HSE06 + spin-orbit coupling run on triclinic Sn2P2O7, electron transport finished: absolute Seebeck coefficient S(T = 600 K) at doping level N = 1e+21 cm⁻³ = -25 μV/K
HSE06 + spin-orbit coupling run on 10H-SiC (No. 156), electron transport finished: absolute Seebeck coefficient S(T = 600 K) at doping level N = 1e+18 cm⁻³ = -592 μV/K, absolute Seebeck coefficient S(T = 600 K) at doping level N = 1e+19 cm⁻³ = -394 μV/K, absolute Seebeck coefficient S(T = 600 K) at doping level N = 1e+20 cm⁻³ = -204 μV/K, absolute Seebeck coefficient S(T = 600 K) at doping level N = 1e+21 cm⁻³ = -55 μV/K